formula & system & functional & remark & ω_harm (intensity-weighted mean) [cm⁻¹] \\
\hline
hydroxylated α-cristobalite SiO2(101) (single silanols, 4.9 OH/nm²) & band of the torsion of OH bonded to Si (2 modes per cell) at the reacting site before the step O-HfCl3* + glycol → O-HfCl2(OCH2CH2OH)* + HCl (earlier: HfCl4 binds at O-H and loses Cl as HCl), lateral cell size 1.6 nm² & rev-vdW-DF2 & such values missed their lab check in r2SCAN+rVV10; less sure, as it couples to atoms that were held & 501 \\